r2SCAN ΔSCF on r2SCAN+rVV10 geometries predicts that a C atom (in C4H10N; bonded to 2 H, N and C; one of 2 alike) of the adsorbed product of the step SiH2(NEt2)2 → SiH2(NEt2)* + NEt2* on wurtzite (B4) ZnO with a bare (10-10) surface (coverage 0.75 per nm²) (remark: its lab check passed, but had no case like this; the product may have lower forms) has a C 1s core ionization energy (relative to the vacuum level of the surface with no adsorbate, calibrated using one experimental peak) of 290.19 eV.
RPBE-D3(0) on r2SCAN+rVV10 geometries gives an isolated H atom on unsupported graphene with a DV defect (remark: barely checked against measurements) an atomic binding energy at the strongest binding site (free-atom reference, exothermic positive) of 2.03 eV.
r2SCAN with half a core hole gives an O atom (of a hydroxyl; neighbours Zn at 2.00 Å (which has 4 O), In at 2.17 Å (6 O), In at 2.24 Å (6 O); H at 1.020 Å; 1.02 Å from the defect) at interstitial H (charge +1; as a hydroxyl; nearest metals Zn at 2.3 Å, Zn at 2.4 Å, In at 2.4 Å, Zn at 2.4 Å and In at 2.8 Å) in amorphous In-Zn oxide (In:Zn = 1:2) (1 eV broadening, energy scale calibrated to ZnO's measured peak) (remark: such values missed their lab check; a learned potential made the glass) an O K-edge onset energy (σ = 0.25 Mb) of 533.19 eV, a normalized first moment of the O K-edge XAS spectrum over 528–548 eV of 540.17 eV, an energy of the 1st of 2 peaks in the oxygen K-edge X-ray absorption spectrum of 534.8 eV and an absorption peak position E_peak at the O K edge (peak 2 of 2) of 540.8 eV.
HSE06 gives F on O's site next to interstitial F in monoclinic ZrO2 (P21/c) (charge +1, spin 1/2, on the O site with 3 Zr at a mean 2.09 Å, about C1 symmetry, nucleus: Zr with 7 O at 2.06 to 2.32 Å and 1 F at 2.18 Å, 2.24 Å from the atom with the most spin) a quadrupolar coupling constant of ⁹¹Zr of -26.8 MHz, a quadrupolar asymmetry parameter η_Q of 0.80, a site spin magnetisation (Voronoi-cell integration) of -0.005 electrons, a l = 0 projected spin population in the atom's PAW sphere of -0.001 electrons and a d-orbital spin population in the atom's PAW sphere of -0.005 electrons.